Calculated properties

AgRuF₇ [P2₁/c] by r2SCAN+rVV10 → electron mass (along b) 0.98 m_e
Cs₄MgCdPb₂ [C2/m] by DFT (r2SCAN) → electron mass (at 3° from the normal to the ab plane) 0.44 m_e, electron mass (along b) 0.47 m_e, electron mass (at 3° from a) 0.61 m_e
Ra3Y2Cu2PtO10 [C2/m] by DFT (r2SCAN) → electron mass (along a) 16 m_e, electron mass (along b) 35 m_e
K₄Sc₃RuO₈ [R-3m] by DFT (r2SCAN) → electron mass (in the ab plane) 36 m_e, electron mass (along c) 42 m_e
TlZrS2Cl [P21/m] by r2SCAN+rVV10 → electron mass (along b) 0.41 m_e, electron mass (at 5° from a) 3.7 m_e, electron mass (at 5° from the normal to the ab plane) 36 m_e
K₂PbCdCl₆ [P4mm] by r2SCAN+rVV10 → electron mass (in the ab plane) 0.32 m_e, electron mass (along c) 1.6 m_e
CuScW₂O₈ [P-1] by DFT (r2SCAN) → electron mass (at 25° from [10−1]) 1.2 m_e, electron mass (at 6° from b) 1.6 m_e, electron mass (at 10° from [101]) 9.3 m_e
Nb(S₂)(P₂S₆) [Cmce] by r2SCAN+rVV10 → electron mass (along b) 1.8 m_e, electron mass (along c) 3.7 m_e, electron mass (along a) 7.3 m_e
KLuZnS3 [Cmcm] by DFT (r2SCAN) → electron mass (along a) 0.29 m_e, electron mass (along c) 1.3 m_e, electron mass (along b) 1.4 m_e
HgBeS₂ [P-4m2] by DFT (r2SCAN) → electron mass (in the ab plane) 0.19 m_e, electron mass (along c) 0.25 m_e
Cu₂SiO₃ [Imm2] by DFT (r2SCAN) → electron mass (along b) 0.50 m_e, electron mass (along a) 0.58 m_e, electron mass (along c) 0.86 m_e
SrNi₂(AsO₄)₂·2H₂O [C2/m] by r2SCAN+U → electron mass (along [101]) 0.47 m_e, electron mass (across that direction) 0.43 m_e
C₉H₁₀Br₂N₂O₃ [P-1] by r2SCAN+rVV10 → electron mass (at 14° from b) 6.7 m_e, electron mass (at 26° from [10−1]) 18 m_e, electron mass (at 15° from the normal to the bc plane) 20 m_e
LiBiI₄ [P2/m] by r2SCAN+rVV10 → electron mass (along b) 0.22 m_e, electron mass (normal to the ab plane) 0.58 m_e, electron mass (along a) 0.73 m_e
C₉H₉NO₃ [P-1] by r2SCAN+rVV10 → electron mass (at 11° from [011]) 1.7 m_e, electron mass (at 6° from [11−1]) 6.2 m_e, electron mass (at 19° from the normal to the bc plane) 13 m_e
C₁₆H₁₆CaO₅S [Cmc2₁] by r2SCAN+rVV10 → electron mass (along a) 9.1 m_e, electron mass (along b) 18 m_e, electron mass (along c) 23 m_e
Zn(NH₃)₂(NH₂)Br [P2₁/c] by r2SCAN+rVV10 → electron mass (along b) 0.39 m_e, electron mass (at 7° from c) 0.41 m_e, electron mass (at 7° from the normal to the bc plane) 0.42 m_e
V₄OF₁₁ [P1] by r2SCAN+U → electron mass (at 4° from c) 7.7 m_e, electron mass (at 8° from [110]) 16 m_e, electron mass (at 4° from [1−10]) 46 m_e
Sr₃Ag₂Sc₂O₅S₂ [I4/mmm] by DFT (r2SCAN) → electron mass (in the ab plane) 0.49 m_e, electron mass (along c) 0.95 m_e
orthorhombic Ga₂Se₃ by r2SCAN+rVV10 → electron mass (along a) 0.14 m_e, electron mass (along c) 0.17 m_e, electron mass (along b) 0.22 m_e
C₁₀H₁₂N₈S₂Zn [C2/c] by r2SCAN+rVV10 → electron mass (along b) 4.6 m_e, electron mass (at 9° from [101]) 9.5 m_e, electron mass (at 10° from [10−1]) 25 m_e
CaAg2TiF8 [P2/m] by DFT (r2SCAN) → electron mass (along b) 16 m_e, electron mass (at 7° from [101]) 37 m_e
KFe(SO₄)₂ [P-3] by r2SCAN+U → electron mass (in the ab plane) 8.4 m_e
C₁₁H₈O₃ [P-1] by r2SCAN+rVV10 → electron mass (at 10° from [011]) 2.5 m_e, electron mass (at 26° from the normal to the ac plane) 3.4 m_e, electron mass (at 4° from a) 13 m_e
FeInNpO₆ [P4₂nm] by r2SCAN+U → electron mass (in the ab plane) 2.4 m_e, electron mass (along c) 3.9 m_e
C₇H₄O₂SZn [C2/c] by r2SCAN+rVV10 → electron mass (at 18° from the normal to the bc plane) 1.3 m_e, electron mass (along b) 3.4 m_e, electron mass (at 18° from c) 5.0 m_e
VSeBr [C2/m] by r2SCAN+rVV10 → electron mass (along b) 2.8 m_e, electron mass (along c) 2.8 m_e, electron mass (normal to the bc plane) 38 m_e
KHgScF6 [P-31c] by DFT (r2SCAN) → electron mass (in the ab plane) 0.87 m_e, electron mass (along c) 1.2 m_e
Cs₂AgCdF₆ [I4/mmm] by DFT (r2SCAN) → electron mass (in the ab plane) 2.3 m_e
SrZr(PO₄)₂ [C2/m] by DFT (r2SCAN) → electron mass (along b) 1.0 m_e, electron mass (at 13° from c) 5.7 m_e, electron mass (at 13° from the normal to the bc plane) 8.9 m_e
GaCrSe₃ [Cmc2₁] by r2SCAN+rVV10 → electron mass (along a) 4.4 m_e, electron mass (along c) 7.5 m_e, electron mass (along b) 9.0 m_e
InSn₃Cl₇ [C2/m] by r2SCAN+rVV10 → electron mass (at 15° from the normal to the bc plane) 0.60 m_e, electron mass (along b) 1.3 m_e, electron mass (at 15° from c) 1.4 m_e